Simulation summary

Calculations on a two-dimensional (2D) nanosheet of ordered SnSe₀.₅Te₀.₅ (-2.4% biaxial strain in its plane) with r2SCAN-L yield an electron affinity of 3.40 eV.